## ordered Ge0.4Si0.6 (space group Imma, No. 74), biaxial ε∥ = -2%, (010) plane
HSE06 results
calculated electronic band gap: 0.67 eV

## YAlO3 (space group R-3c)
mBJ results
calculated electronic band gap: 6.09 eV

## Ga2Se2Te (space group I41md, No. 109), +1.5% (001) biaxial strain, out-of-plane dimension fixed
HSE06 results
calculated electronic band gap: 2.61 eV

## Hf4WMn5 (space group P4/mmm, No. 123)
optPBE-vdW results
calculated electronic band gap: 0.00 eV

## Co3Pd5 (space group P4/mmm, No. 123), biaxial ε∥ = +3%, (001) plane
HSE06 results
calculated electronic band gap: 0.00 eV

## NbGe (space group Immm, No. 71), +0.75% axial strain in the [100] direction
PBEsol results
calculated electronic band gap: 0.00 eV

## K2MgCl2I2 (space group I4/mmm), at 1 GPa
HSE06 results
calculated electronic band gap: 4.83 eV

## NbMoCo (space group Cm), at 7.5 GPa
PBEsol results
calculated electronic band gap: 0.00 eV

## MgF2 (space group Cmce)
r²SCAN results
calculated electronic band gap: 7.82 eV
measured: MgF2 (P42/mnm): optical gap 11.8 eV (single crystal)

## Ba2PdNiSb2 (space group P-6m2, No. 187)
PBEsol results
calculated electronic band gap: 0.00 eV

## Ni8As2P (space group C2/m, No. 12)
HISS results
calculated electronic band gap: 0.00 eV

## YCo2Mg3 (space group P6/mmm, No. 191)
HSE03 results
calculated electronic band gap: 0.00 eV

## MoO3 (space group P-421m, No. 113)
TASK results
calculated electronic band gap: 1.69 eV
measured: MoO3 (α, orthorhombic, Pnma): optical gap 3.1 eV (powder, 298 K, approximate, UV-Vis diffuse reflectance)

## RbCrSe2 (space group R-3m, No. 166), ++−− spin pattern
SCAN0 results
calculated electronic band gap: 3.07 eV

## VSi (space group P213)
HISS results
calculated electronic band gap: 0.00 eV

## CrCo (space group Pm-3m, No. 221), lattice parameters set to CrAl values
r²SCAN-L results
calculated electronic band gap: 0.00 eV